formula & symmetry & case & theory & remark & result & lab value \\
\hline
Ti$_3$Si$_5$C$_8$ & P3m1 & - & HSEsol & - & theoretical smallest direct gap 1.839 eV & - \\
RbTlSc$_2$Se$_4$ & P$\bar{6}$m2 & - & HSE06 & - & bulk modulus 44 GPa & - \\
orthorhombic tridymite (SiO$_2$) & C222$_1$ & - & PBEsol & - & mean electron effective mass 0.55 electron masses & SiO2 (amorphous): electron mass 0.5 m_e (film, tunnelling effective mass, thermally grown thin oxide, Fowler-Nordheim tunnelling) \\
MnPtPd$_2$ & P4/mmm & - & PET-OMat-S (machine-learned potential) & - & bulk modulus 153 GPa & - \\
Mo$_2$Ag$_2$CoAl$_3$ & P4mm & - & EAM (force field) & - & bulk modulus 97 GPa & - \\
NaNbSe$_2$ & P$\bar{6}$m2 & - & MACE-MPA-0 (machine-learned potential) & - & bulk modulus 72 GPa & - \\
Ta$_2$RuCo & P4/mmm & - & PBEsol & - & formation energy -0.21 eV per atom & - \\
Ga$_4$AlInN$_6$ & Cmmm & +0.8% uniaxial strain along [001] & PET-OMat-S (machine-learned potential) & without LO-TO splitting & highest zone-center phonon frequency 651 cm⁻¹ & - \\